PET-OMAD-S (machine-learned potential) predicts that a neutral vacant Sn site in trigonal Sn2Al3RuY3 (P31m, #157) (27-atom supercell, referenced to the pure elements) has an energy of formation of 2.23 eV. r²SCAN+rVV10 gives a neutral vacant N site (next to 6 In) in tetragonal In3Sc2YN6 (P4/mmm, #123) (48-atom supercell, referenced to the pure elements) (remark: doubtful) an energy of formation of 1.98 eV. r²SCAN predicts that a neutral O vacancy (site 2 of 6) in CsP2H3O6 (P-1) (24-atom cell, from the pure elements) has an energy of formation of 3.60 eV. r²SCAN predicts that a neutral Cd vacancy in Cd2HgZnTe4 (Pmm2) (32-atom cell, from the pure elements) (remark: doubtful) has an energy of formation of 2.43 eV. r²SCAN+rVV10 gives a neutral vacant Ti site (site 1 of 2) in rhombohedral Ti4Ba3O9 (R-3m, #166) (32-atom supercell, referenced to the pure elements) an energy of formation of 2.44 eV. GGA-PBEsol gives neutral antisite In on the Au sublattice (site 4 of 5) in triclinic In6Au5Sb4 (P1, #1) (30-atom supercell, referenced to the pure elements) an energy of formation of 0.87 eV. r²SCAN gives neutral antisite Sn on the Ag sublattice in tetragonal SnAg2Pd9 (P4/mmm, #123) (24-atom supercell, referenced to the pure elements) an energy of formation of -1.80 eV. MS-PBEl gives a neutral N interstitial in Sc2Pd2Pb (P4/mbm) (30-atom cell, from the pure elements) (remark: doubtful: it includes the strain energy of another functional's geometry) an energy of formation of -0.05 eV. PET-OMAD-S (machine-learned potential) predicts that a neutral vacant W site (next to 2 Ge and 8 Si) in monoclinic ordered W0.5Mo0.5Ge0.25Si1.75 (Cm, #8) (36-atom supercell, referenced to the pure elements) has an energy of formation of 3.11 eV. GGA-PBEsol predicts that a neutral vacant Zn site (site 1 of 5) in orthorhombic ordered Cd0.375Zn0.625Se (Pmm2, #25) (32-atom supercell, referenced to the pure elements) has an energy of formation of 3.33 eV. HSE predicts that neutral antisite P on the Al sublattice (site 2 of 3) in monoclinic Al6P5Sb (C2, #5) (36-atom supercell, referenced to the pure elements) (remark: doubtful: it includes the strain energy of another functional's geometry) has an energy of formation of 3.09 eV. r²SCAN gives a neutral vacant Ni site in cubic ZnNi2Mn (Fm-3m, #225) (32-atom supercell, referenced to the pure elements) an energy of formation of 1.28 eV. GGA-PBEsol gives a neutral vacant Sc site (8-fold site) in rhombohedral ZnPt2IrSc4 (R-3m, #166) (32-atom supercell, referenced to the pure elements) an energy of formation of 1.84 eV. r²SCAN+rVV10 gives a neutral vacant F site (site 1 of 3) in monoclinic MnScF5 (C2/c, #15) (28-atom supercell, referenced to the pure elements) an energy of formation of 6.62 eV. PET-OMat-S (machine-learned potential) predicts that a neutral Al-on-Sb antisite in In5AlP4Sb2 (Pmm2) (24-atom cell, from the pure elements) has an energy of formation of 1.64 eV. GGA-PBEsol predicts that neutral antisite La on the Au sublattice in cubic ZnAuYLa (F-43m, #216) (32-atom supercell, referenced to the pure elements) has an energy of formation of 2.16 eV.